DFT results

α-cristobalite SiO2(101) surface with a single-silanol density of 4.9 nm⁻², reaction O-WCl4* + GeH4 → O-WHCl3* + GeH3Cl (ligand swap with a co-reactant; following O-H* + WCl5 → O-WCl4* + HCl; the grafted W is bonded to one O and one OH of the surface), 1.63 nm² slab cell by HSE06-D3(BJ)//r2SCAN+rVV10 (remark: not checked against measurements) => adsorption energy before reaction (negative if bound) -0.45 eV, energy of reaction between isolated reactants and isolated products 0.28 eV, energy of reaction from isolated reactants to adsorbed products, before any product desorbs -0.10 eV, desorption energy of the gaseous product 0.38 eV
β-Si3N4(0001) with 6.0 NH2 and 6.0 NH per nm², reaction N-H* + SiH2(NHtBu)2 → N-SiH2(NHtBu)* + tBuNH2 (first ligand exchange), 1.50 nm² cell by RPBE//r2SCAN+rVV10 (remark: not checked against measurements) => adsorption energy before reaction (negative if bound) 0.33 eV, energy of reaction between isolated reactants and isolated products -0.06 eV, energy of reaction from isolated reactants to adsorbed products, before any product desorbs 0.18 eV, desorption energy of the gaseous product -0.25 eV
otherwise H-covered Si(001)-2×1, reaction SiH3CH3(g) → SiH2CH3* + H* (dissociative adsorption; SiH2CH3 goes to the Ge atom and H to the Si atom) at the two atoms of one dimer (bare Si and bare Ge), 2.36 nm² cell by rev-vdW-DF2//r2SCAN+rVV10 (remark: not checked against measurements) => adsorption energy before reaction (negative if bound) -0.48 eV, reaction energy with the separated reactants as the zero of energy, to the product -1.91 eV
H/Si(110) at a coverage of one H on every top-layer Si atom, etch step (*Si)(*SiH)2Si(OH) + HF(g) → (*Si)(*SiH)SiF(OH) + *SiH2 (HF breaking the Si-Si chain bond), periodic slab with a lateral area of 1.25 nm² by HSE06-D3(BJ)//r2SCAN+rVV10 with a CCSD(T) cluster correction (remark: not checked against measurements) => reactant adsorption energy (negative if bound) -0.39 eV, product energy minus the sum of the isolated reactant energies -0.20 eV
clean (0001) facet of α-Al2O3, ligand transfer O* + SO2Cl2 → O-SO2Cl* + Cl*, which hands Cl to a top Al atom (originally bonded to 3 O), lateral cell area of 1.37 nm² by RPBE//r2SCAN+rVV10 (remark: not checked against measurements) => adsorption energy before reaction (negative if bound) -0.14 eV, reaction energy with the separated reactants as the zero of energy -1.87 eV
clean AlN(11-20), reaction In(CH3)3(g) → In(CH3)2* + CH3* (dissociative adsorption; In(CH3)2 goes to the N atom and CH3 to the Al atom) at two bonded surface atoms (bare Al and bare N), 1.07 nm² cell by ωB97M-V//r2SCAN+rVV10 (remark: not checked against measurements) => adsorption energy before reaction (negative if bound) -2.28 eV
Ge(100)-(2×1), with one H on each dimer atom, etch step (*Ge)2(*GeH)GeH + N2O(g) → (*Ge)(*GeH)GeH-O-*Ge + N2(g) (N2O inserting O into the Ge-Ge back bond), 1.28 nm² cell by RPBE//r2SCAN+rVV10 (remark: not checked against measurements) => adsorption energy before reaction (negative if bound) 0.15 eV
4H-SiC (000-1) surface with all dangling bonds capped by H, reaction NH3(g) + H* → NH2* + H2(g) (exchange with a surface group; the two bonds swap partners) at a surface C atom, 0.98 nm² slab cell by HSE06-D3(BJ)//r2SCAN+rVV10 with a ωB97M-V cluster correction (remark: not checked against measurements) => adsorption energy before reaction (negative if bound) -0.14 eV, energy of reaction between isolated reactants and isolated products 1.26 eV, energy of reaction from isolated reactants to adsorbed products, before any product desorbs 1.20 eV, desorption energy of the gaseous product 0.06 eV
fluorinated monoclinic HfO2(-111) surface at a F coverage of 18.3 nm⁻², ligand transfer F* + Hhfac → hfac* + HF, which hands hfac to a top Hf atom (originally bonded to 5 F and 3 O), lateral cell area of 1.31 nm² by RPBE//r2SCAN+rVV10 (remark: not checked against measurements; the starting site has a lower form; the surface is metastable, as it has a lower form) => adsorption energy before reaction (negative if bound) 0.72 eV, E_rxn, isolated reactants to isolated products 1.16 eV, energy of reaction from the isolated reactants to the adsorbed products, without desorption 1.29 eV
amorphous InGaZnO4 with 6.9 OH/nm², reaction O-H* + Ta(NtBu)(NEt2)3 → O-Ta(NtBu)(NEt2)2* + HNEt2 (first ligand exchange), 1.16 nm² slab cell by rev-vdW-DF2//r2SCAN+rVV10 (remark: not checked against measurements; one patch of a glass that a learned potential made) => adsorption energy before reaction (negative if bound) -1.33 eV, energy of reaction between isolated reactants and isolated products -1.43 eV, energy of reaction from isolated reactants to isolated products, at the best site identified -2.19 eV, energy of reaction from isolated reactants to adsorbed products, before any product desorbs -1.37 eV
hydrogen-covered Si(001)-(2×1) surface, apart from the reaction site, with one antimony atom in the nearest equivalent top-layer site that has no bond to the reaction site, reaction SiHCl3(g) → SiHCl2* + Cl* (dissociative adsorption) at the two atoms of one dimer (bare Si and bare Si), Sb left uncapped by H, simulation cell 2.36 nm² in area by HSE06-D3(BJ)//r2SCAN+rVV10 (remark: not checked against measurements) => adsorption energy before reaction (negative if bound) -0.55 eV, reaction energy with the separated reactants as the zero of energy, to the product -2.65 eV
Si(001)-2x1:H containing one P atom in the subsurface position right below the reaction site, reaction Si3H8(g) + H* → SiH3* + Si2H6(g) (exchange with a surface group; the molecule's Si atom gives one of its own H atoms to the leaving group, and takes the surface's) at a surface Si atom, 2.36 nm² slab cell by r2SCAN+rVV10 (remark: not checked against measurements) => adsorption energy before reaction (negative if bound) -0.43 eV
adsorbate-free InP(110), etch step *InF + F2(g) → *InF-F + F (on 1 P) (F2 splitting its F-F bond; once the site has reacted with 1 F2), lateral cell area of 1.47 nm² by rev-vdW-DF2//r2SCAN+rVV10 (remark: not checked against measurements) => adsorption energy before reaction (negative if bound) -0.22 eV, reaction energy with the separated reactants as the zero of energy -5.71 eV
hydroxylated cubic bixbyite In2O3(111) with 3.4 bridging OH groups per nm², reaction O-H* + InCp → O-In* + CpH (first ligand exchange), 1.78 nm² slab cell by r2SCAN+rVV10 (remark: not checked against measurements) => adsorption energy before reaction (negative if bound) -1.47 eV, energy of reaction between isolated reactants and isolated products -0.12 eV, energy of reaction from isolated reactants to adsorbed products, before any product desorbs -0.74 eV, desorption energy of the gaseous product 0.63 eV